{"formula": "B3 beryllium selenide", "xc": "DFT-r2SCAN", "formation energy per atom [eV atom⁻¹]": -0.94}
{"formula": "Ba3TiS5", "sg": "I4/mcm", "xc": "r²SCAN+rVV10", "formation energy per atom [eV atom⁻¹]": -2.22}
{"formula": "Ni(OH)F", "sg": "R3m", "xc": "r²SCAN+U+rVV10", "formation energy per atom [eV atom⁻¹]": -1.61}
{"formula": "PtSiBi", "sg": "R-3m", "xc": "r²SCAN+rVV10", "formation energy per atom [eV atom⁻¹]": -0.40}
{"formula": "FeB4O7", "sg": "P21/m", "xc": "r²SCAN+U", "formation energy per atom [eV atom⁻¹]": -2.46}
{"formula": "YCuO3", "sg": "Pnma", "xc": "DFT-r2SCAN", "formation energy per atom [eV atom⁻¹]": -2.27}
{"formula": "NpS2I2", "sg": "C2/m", "xc": "r²SCAN+rVV10", "formation energy per atom [eV atom⁻¹]": -1.13}
{"formula": "strontium orthogermanate (Sr2GeO4)", "sg": "P21/c", "xc": "DFT-r2SCAN", "formation energy per atom [eV atom⁻¹]": -2.75}
{"formula": "BaMnS2", "sg": "Cmcm", "xc": "r²SCAN+rVV10", "formation energy per atom [eV atom⁻¹]": -1.82}
{"formula": "La3Nb0.2Sb0.8O7", "sg": "Cmcm", "case": "substitutionally disordered alloy", "xc": "DFT-r2SCAN", "formation energy per atom [eV atom⁻¹]": -3.24}
{"formula": "Sr4Ta2O9", "sg": "P63/m", "xc": "DFT-r2SCAN", "formation energy per atom [eV atom⁻¹]": -3.27}
{"formula": "calcium monoaluminate (CaAl2O4)", "sg": "P21/m", "xc": "DFT-r2SCAN", "formation energy per atom [eV atom⁻¹]": -3.33, "measured": "CaAl2O4 (P21/c): formation enthalpy = -2327 kJ/mol (298 K)"}
{"formula": "Gd2SnRuO7", "sg": "Fd-3m", "case": "substitutionally disordered alloy", "xc": "DFT-r2SCAN", "formation energy per atom [eV atom⁻¹]": -2.59}
{"formula": "YInO3", "sg": "Ia-3", "case": "substitutionally disordered alloy", "xc": "DFT-r2SCAN", "formation energy per atom [eV atom⁻¹]": -2.83}
{"formula": "CdGe0.5Si0.5As2", "sg": "I-42d", "case": "substitutionally disordered alloy", "xc": "r²SCAN+rVV10", "formation energy per atom [eV atom⁻¹]": -0.16}
{"formula": "NiBi2", "sg": "P-3m1", "xc": "r²SCAN+rVV10", "formation energy per atom [eV atom⁻¹]": 0.03}
{"formula": "UFeSi", "sg": "Pnma", "xc": "DFT-r2SCAN", "formation energy per atom [eV atom⁻¹]": -0.36}
{"formula": "tungstenite (tungsten(IV) sulfide)", "sg": "P63/mmc", "xc": "r²SCAN+rVV10", "formation energy per atom [eV atom⁻¹]": -0.92, "measured": "formation enthalpy = -259.41 kJ/mol (298 K)"}
{"formula": "Gd2.167Y0.833GaO6", "sg": "Cmc21", "case": "substitutionally disordered alloy", "xc": "DFT-r2SCAN", "formation energy per atom [eV atom⁻¹]": -3.38}
{"formula": "PtSe1.486S0.514", "sg": "P-3m1", "case": "substitutionally disordered alloy", "xc": "r²SCAN+rVV10", "formation energy per atom [eV atom⁻¹]": -0.44}
{"formula": "strontium yttrate (SrY2O4)", "sg": "Pnma", "xc": "DFT-r2SCAN", "formation energy per atom [eV atom⁻¹]": -3.63}
{"formula": "TiAl0.75Ga0.25", "sg": "P4/mmm", "case": "substitutionally disordered alloy", "xc": "DFT-r2SCAN", "formation energy per atom [eV atom⁻¹]": -0.47}
{"formula": "Hg0.758Pb0.242Te", "sg": "F-43m", "case": "random alloy", "xc": "r²SCAN+rVV10", "remark": "The cell didn't keep the structure that is given, since its atoms moved up to 2.1 Å from their sites, the atoms of one kind of site moved 0.51 Å together and it was strained by 8%, so its values are those of a distorted form; The semilocal gap was 0.20 eV narrower at other k-points than at the end members' valleys, so the gap is too wide by about that", "formation energy per atom [eV atom⁻¹]": -0.17}
{"formula": "ordered Cd0.5Zn0.5Te", "sg": "I-42d", "xc": "r²SCAN+rVV10", "formation energy per atom [eV atom⁻¹]": -0.52}
{"formula": "LaLu0.25Sc0.75O3", "sg": "Pnma", "case": "substitutionally disordered alloy", "xc": "DFT-r2SCAN", "formation energy per atom [eV atom⁻¹]": -3.81}
{"formula": "Cd0.75Pb0.25Se", "sg": "P63mc", "case": "substitutionally disordered alloy", "xc": "r²SCAN+rVV10", "remark": "The cell didn't keep the structure that is given, since its atoms moved up to 1.0 Å from their sites, so its values are those of a distorted form", "formation energy per atom [eV atom⁻¹]": -0.63}
{"formula": "Gd0.375Ca0.625TiO3", "sg": "Pnma", "case": "substitutionally disordered alloy", "xc": "r²SCAN+U", "formation energy per atom [eV atom⁻¹]": -3.49}
{"formula": "molybdenum sulfoselenide (MoSeS)", "sg": "P-6m2", "xc": "r²SCAN+rVV10", "formation energy per atom [eV atom⁻¹]": -0.86}
{"formula": "germanium antimonide (GeSb)", "sg": "R-3m", "xc": "r²SCAN+rVV10", "formation energy per atom [eV atom⁻¹]": 0.10}
{"formula": "Nb5Se3Te", "sg": "I4/m", "case": "random alloy", "xc": "DFT-r2SCAN", "formation energy per atom [eV atom⁻¹]": -0.70}
{"formula": "CaSn0.5Rh0.5O3", "sg": "Pnma", "case": "substitutionally disordered alloy", "xc": "DFT-r2SCAN", "formation energy per atom [eV atom⁻¹]": -2.17}
{"formula": "WTe1.267Se0.733", "sg": "P63/mmc", "case": "substitutionally disordered alloy", "xc": "r²SCAN+rVV10", "formation energy per atom [eV atom⁻¹]": -0.26}